Te on Zn's site in CdZnTe2 (P3m1) (in the growth that favours it most) was studied in r²SCAN+rVV10 with HSE06 band edges (remark: further charges may be stable), where its formation energy in the +2 charge state with the Fermi level at the valence band maximum equals 1.16 eV, its formation energy in the +1 charge state with the Fermi level at the valence band maximum equals 1.09 eV, its formation energy in the 0 charge state with the Fermi level at the valence band maximum equals 1.30 eV, its formation energy in the -1 charge state with the Fermi level at the valence band maximum equals 2.49 eV and its formation energy in the -2 charge state with the Fermi level at the valence band maximum equals 3.57 eV.
Ni and Sn on each other's sites in L12 Ni3Sn (Pm-3m) (charge: 0) was studied in r2SCAN meta-GGA, where its ΔE for site exchange of a nearby atom pair equals 1.97 eV.
A (10-11) slab of In6IrO12 (R-3) (outermost layer InO2, subsurface In) was studied in r2SCAN meta-GGA, where its E_surf equals 1.21 J/m².
A (2 1 0) slab of B1 sodium bromide (outermost layer a half-occupied layer of NaBr, subsurface NaBr, from the bulk band edges) was studied in HSE06 hybrid DFT, where its ionisation energy equals 7.10 eV.
The H interstitial (H(i)) in Na2PdO2 (Immm) (in the growth environment that most promotes this defect) was studied in r²SCAN with HSE06 band edges, where its midgap formation energy equals 2.14 eV.
A random solid solution of PbxIr1−xO2 (x = 0.5) (P4_2/mnm) was studied in r2SCAN meta-GGA, where its average sphere-integrated spin moment magnitude per Ir atom equals 0.34 μ_B and its average sphere-integrated spin moment magnitude per O atom equals 0.07 μ_B.
In on Zn's site next to N on O's site in wurtzite ZnO (P63mc) was studied in PBE0, where its (+1/0) charge transition level above the VBM equals 0.95 eV.
Within HSE06 hybrid DFT, a (0001) slab of GaMoF6 (R-3) (outermost layer a half-occupied layer of Ga, subsurface 3 F, from the bulk band edges) is found to have an electron affinity χ of 2.92 eV.
Within r2SCAN meta-GGA, a (1 0 4) slab of ordered RhIn0.75Ga0.25 (P4/mmm) (outermost layer Rh4In3Ga, subsurface Rh4In3Ga) is found to have an E_surf of 1.26 J/m².
O on N's site in Sn2O(CN2) (Pccn) was studied in r²SCAN with HSE06 band edges, where its (+1/-1) charge transition level above the VBM equals 1.41 eV and its (+1/-1) charge transition level below the CBM equals 0.59 eV.
Within r2SCAN meta-GGA, a (0 0 1) slab of ordered Ge0.3125Si0.6875 (Cm) (outermost layer a half-occupied layer of Ge, subsurface Ge and Ge, from the bulk band edges) is found to have an electron affinity χ of 3.99 eV.
Within r²SCAN+rVV10, a (10-10) slab of La3CuSnSe7 (P6_3) (outermost layer a half-occupied layer of Cu, subsurface Se, from the bulk band edges) is found to have an electron affinity χ of 3.82 eV.